Computed values

LiNiP3O9 (space group R3) was studied in r2SCAN+U, where its enthalpy of formation equals -2.29 eV per atom.
Within r²SCAN, Ir1 Os3 Sc2 (space group P6$_3$/mmc) is found to have an enthalpy of formation of -0.54 eV per atom.
Within r²SCAN, SrSm3Mn4O12 (space group Pm) is found to have an enthalpy of formation of -2.92 eV per atom.
As1 Pd5 Tl1 (space group P4/mmm) was studied in PBEsol, where its enthalpy of formation equals -0.37 eV per atom.
Ag4 O4 S1 Te1 (space group P2$_1$3) was studied in r²SCAN, where its enthalpy of formation equals -0.75 eV per atom.
Within r²SCAN, Ga1 Sb1 Ti6 (space group Pm$\bar{3}$) is found to have an enthalpy of formation of -0.38 eV per atom.
Within r²SCAN, Al2 Ge2 La3 (space group Immm) (ISPIN = 1) is found to have an enthalpy of formation of -0.79 eV per atom.
Within r2SCAN+U, Ca1 O6 V3 (space group C2) is found to have an enthalpy of formation of -2.70 eV per atom.
Ga2 N1 Y6 (space group Fm$\bar{3}$m) was studied in PBEsol, where its enthalpy of formation equals -0.68 eV per atom.
Ti2MnRh (space group Fm-3m) was studied in r²SCAN, where its enthalpy of formation equals -0.53 eV per atom.
As1 Cu1 Hf1 Si1 (space group P4/nmm) was studied in r²SCAN, where its enthalpy of formation equals -0.59 eV per atom.
Within r²SCAN, Ge4 Hf2 Ti3 (space group P2$_1$/c) is found to have an enthalpy of formation of -0.82 eV per atom.